| Crystal | Symmetry | System | Functional | Remark | Result |
|---|---|---|---|---|---|
| chalcopyrite AgInS2 | I-42d | -0.5% uniaxial strain along [110] | r2SCAN | - | CBM effective mass 0.13 mₑ |
| CoPt$_3$Ni$_2$Si$_3$ | Imm2 | - | r2SCAN | - | formation energy from the elements -0.18 eV atom⁻¹ |
| Sr2TeI2 | P-3m1 | - | PET-OMat-S+D3(BJ) (machine-learned potential) | - | lowest ω$_{opt}$(Γ) (< 0 if imaginary) 45.73 1/cm |
| SrHfSb$_2$O$_8$ | P-3 | on the lattice of SrHfP2O8 | HSE12 | - | strong-absorption onset (α = 10 μm⁻¹) 5.393 eV; optical reflectance for 589 nm light 10.47 %; RI at 589 nm 1.957; 589 nm extinction coefficient 0.000; RI at 193 nm 2.372; 193 nm extinction coefficient 0.583 |
| auric chloride | P2$_1$/c | at 8 GPa | r²SCAN+D3(BJ) | - | directional harmonic mean hole mass ⟨1/m$_h$*⟩⁻¹ 1.028 mₑ |
| Sc2FeGa4Sn2 | I4/mmm | +1.5% biaxial strain in the (001) plane, other dimensions held | MACE-MPA-0 (machine-learned potential) | - | strain energy E$_s$ 3.887 meV per atom; mean in-plane normal stress in the tension-positive convention 2.037 GPa |
| Na3TeF | Pm-3m | +1% biaxial strain in the (001) plane | LDA | - | directional harmonic mean hole mass ⟨1/m$_h$*⟩⁻¹ 0.726 mₑ; strain energy E$_s$ 0.985 meV per atom; mean in-plane normal stress in the tension-positive convention 0.810 GPa |
| Li$_2$CrF$_4$ | C2/m | - | r2SCAN | - | largest atomic spin magnetic moment 3.717 μB |
| Ba$_4$BiTe$_2$Br | I4/mmm | - | r²SCAN+D3(BJ) | - | calculated band-gap energy 0.81 eV |
| NbWPd$_8$ | P4/m | - | PBEsol | doubtful: two programs disagree under PBEsol | RI at 589 nm 4.816 |
| Ru$_4$CoAl$_5$ | P4/mmm | on the lattice of Cu4CoAl5 | rMS-RPBEl | - | electronic DOS in a window of about ±0.2 eV centered on the Fermi energy 0.650 states/eV per atom |
| RuIrNi$_3$Al$_5$ | P4mm | +2% biaxial strain in the (001) plane | PBEsol | - | electronic DOS in a window of about ±0.2 eV centered on the Fermi energy 0.397 states/eV per atom; mean in-plane normal stress in the tension-positive convention 3.868 GPa |
| InAl4BAs6 | P3m1 | - | PBEsol | - | bulk modulus B 73 GPa |
| Zn4AlGaO7 | P63/mmc | +3% biaxial strain in the (0001) plane | CHGNet 0.3.0+D3(BJ) (machine-learned potential) | - | atomic volume 11.6 Å3/atom |
| H$_2$CdF$_4$ | C2/m | - | HSE06 | - | CBM effective mass 0.51 mₑ |
| Y$_3$Ru$_2$In | P4/mmm | +1% uniaxial strain along [100] | r2SCAN | - | electronic DOS in a window of about ±0.2 eV centered on the Fermi energy 0.506 states/eV per atom; strain energy E$_s$ 0.795 meV per atom; σ$_{uniaxial}$ (tensile > 0) 1.166 GPa |